Simulation summary

* zincblende AlAs, Be incorporated on the Al sublattice: r²SCAN dNN(Be–As) at q = -1 2.31 Å, Be off-site displacement, q = -1 0.03 Å